First-principles data

Cs3BiF8 (cesium bismuth fluoride) (space group P63mc); r2SCAN meta-GGA; energy of formation: -2.63 eV/atom